tetragonal Ti$_4$CoCu$_3$ (100) (space group No. 107), 10.7 Å film by DFT-r2SCAN -> surface energy γ 1.88 J m-2
monoclinic K$_2$PbSn$_2$Se$_4$ (010) (space group No. 12), 4.2 Å film by DFT (LDA) (remark: doubtful: it includes the strain energy of another functional's geometry) -> surface energy γ 0.35 J m-2